First-principles data

Task: estimate the Stillinger-Weber (force field) result for ZnCd₃S₃Te (No. 156).
Answer: shear modulus (VRH average) 33.13 GPa, VRH Young's modulus 85.79 GPa, c11 121.4 GPa, c12 49.56 GPa, c13 43.12 GPa and c33 113.8 GPa

Task: estimate the DFT-r2SCAN result for Pt₈SeS₇ (No. 1) (uniaxially strained by +1.6% along [010], zero transverse strain).
Answer: strain-induced change in total energy 3.039 meV atom⁻¹ and σ_uniaxial (tensile > 0) 3.498 GPa